Computed values

compound	case	functional	remark	result
bare TiN(100)	reaction Ru(dmbd)(CO)3 → Ru(CO)3* + dmbd* (Ru(dmbd)(CO)3 = tricarbonyl(2,3-dimethylbutadiene)ruthenium) at a full inhibitor layer of butylphosphonic acid (bound by BuPO3H2 → PC4H10O3* + ½ H2; 5.6 per nm²), less one molecule per cell,, 1.78 nm² cell, gas at 10 Pa	transition-state theory on rev-vdW-DF2//r²SCAN+rVV10	not checked against measurements; a surface atom is drawn up, over an unknown barrier; from a constrained structure, not a true saddle; its electronic state is in doubt; the final products' energy is unknown; the top may be a constrained point on the way into the layer; with estimated vibrations	log10(r_net / s⁻¹) per site at 150 °C, competing reactions neglected -95.8; log10(r_net / s⁻¹) per site at 250 °C, competing reactions neglected -78.0; log10(r_net / s⁻¹) per site at 350 °C, competing reactions neglected -65.9
amorphous HfO₂ surface with an OH density of 6.7 nm⁻²	reaction O-H* + HfCpCl3 → O-Hf(C5H5)Cl2* + HCl (HfCpCl3 = trichloro(cyclopentadienyl)hafnium), 10 Pa gas pressure, 1.19 nm² cell	transition-state theory on optB88-vdW//r²SCAN+rVV10	r2SCAN+rVV10 missed its lab check on sticking probabilities; from a constrained structure, not a true saddle; one patch of a glass that a learned potential made; with estimated vibrations	log10(r_net / s⁻¹) per site at 150 °C, competing reactions neglected 1.3; log10(r_net / s⁻¹) per site at 250 °C, competing reactions neglected 3.4; log10(r_net / s⁻¹) per site at 350 °C, competing reactions neglected 4.0; log10(r_net / s⁻¹) per site at 450 °C, competing reactions neglected 4.0
bare W(110)	reaction Mo(C6H6)2 → C12H11Mo* + H* (by C-H scission) at a full inhibitor layer of aniline (bound by aniline → C6H6N* + ½ H2; 2.0 per nm²), less one molecule per cell,, 1.48 nm² cell, gas at 10 Pa	transition-state theory on optB88-vdW//r²SCAN+rVV10	not checked against measurements; a structure isn't fully relaxed; an unconfirmed saddle; with estimated vibrations	log10(r_net / s⁻¹) per site at 150 °C, competing reactions neglected 4.2; log10(r_net / s⁻¹) per site at 250 °C, competing reactions neglected 4.2; log10(r_net / s⁻¹) per site at 350 °C, competing reactions neglected 4.1
amorphous SiO₂ surface with an OH density of 4.1 nm⁻²	reaction O-H* + Hf(NMe2)4 → O-Hf(NMe2)3* + HNMe2 (Hf(NMe2)4 = tetrakis(dimethylamido)hafnium) at a full inhibitor layer of butanoic acid (bound by nPrCOOH + OH* → C4H7O2* + H2O; 3.4 per nm²), 10 Pa gas pressure, 1.45 nm² cell	transition-state theory on optB88-vdW//r²SCAN+rVV10	not checked against measurements; an unconfirmed saddle; one patch of a glass that a learned potential made; the slab has a lower form; with estimated vibrations	log10(r_net / s⁻¹) per site at 150 °C, competing reactions neglected -7.6; log10(r_net / s⁻¹) per site at 250 °C, competing reactions neglected -7.2; log10(r_net / s⁻¹) per site at 350 °C, competing reactions neglected -6.9